Computed values

formula & symmetry & case & functional & result \\
\hline
cubic NiZnAs & #216 & - & r2SCAN+rVV10 & average DOS within approximately ±0.2 eV of the Fermi level 0.429 states/eV per atom; ⟨v_F⟩ 6.844 10⁵ m/s; directionally averaged bare plasma frequency 6.366 eV; mean ρ_0 × λ over crystal directions 9.222 10⁻¹⁶ Ω m² \\
trigonal Zr2VSe3Te3 & #156 & - & PBEsol & average DOS within approximately ±0.2 eV of the Fermi level 0.456 states/eV per atom; spin polarization near the Fermi level 49.66 %; maximum local spin moment 1.319 μ_B \\
orthorhombic Nb3C & #71 & - & SevenNet-0 (machine-learned potential) & lowest q = 0 optical phonon frequency ν_opt (minus sign if imaginary) 117.2 cm⁻¹ \\
hexagonal MnAu5 & #189 & P = 9 GPa & MS2 & magnetization M 0.73 Bohr magnetons per atom \\